| crystal | method | remark | result |
|---|---|---|---|
| amorphous Si25Se60Te15 | r²SCAN | a learned potential made the glass | dielectric constant κ (static) 7.612 |
| amorphous silicon-carbon-hydrogen (66 at.% Si, 26 at.% C and 8 at.% H, ρ = 2.214 g/cm³) | r²SCAN | a learned potential made the glass | dielectric constant κ (static) 12.481 |
| amorphous Se0.5Sb0.33As0.17 | r²SCAN | a learned potential made the glass | dielectric constant κ (static) 25.656 |
| amorphous boron-nitrogen-hydrogen (63 at.% B, 20 at.% N and 17 at.% H, ρ = 2.378 g/cm³) | r²SCAN | a learned potential made the glass | dielectric constant κ (static) 9.406 |
| amorphous Si68Y32 oxide | r²SCAN | a learned potential made the glass | dielectric constant κ (static) 8.058 |
| amorphous Zn53Sn30Si17 oxide | r²SCAN | a learned potential made the glass | dielectric constant κ (static) 12.481 |
| amorphous Ta0.85Ti0.15O2.43 | r²SCAN | a learned potential made the glass | dielectric constant κ (static) 22.276 |
| amorphous Te0.44Ge0.31As0.13Se0.12 | r²SCAN | a learned potential made the glass | dielectric constant κ (static) 20.901 |
| amorphous Si0.59H0.36O0.05 (ρ = 1.807 g/cm³) | r²SCAN | a learned potential made the glass | dielectric constant κ (static) 8.675 |
| amorphous Se0.6Sb0.24Ge0.16 | r²SCAN | a learned potential made the glass | dielectric constant κ (static) 17.904 |
| amorphous Hf0.53Lu0.3Y0.17O1.77 | r²SCAN | a learned potential made the glass | dielectric constant κ (static) 18.043 |
| amorphous Te0.44Se0.33Ge0.23 | r2SCAN+rVV10 | a learned potential made the glass | static dielectric constant κ 17.4 |
| amorphous InGaZnOx (In:Ga:Zn = 76:18:6) | r²SCAN | a learned potential made the glass | dielectric constant κ (static) 15.436 |
| amorphous Si71Al29 oxynitride with 65% N | r²SCAN | a learned potential made the glass | dielectric constant κ (static) 7.913 |
| amorphous Hf79Ta16La5 oxide | r²SCAN | a learned potential made the glass | dielectric constant κ (static) 19.859 |
| amorphous silicon boron oxynitride (Si0.6B0.4O0.919N0.587) | r²SCAN | a learned potential made the glass | dielectric constant κ (static) 4.877 |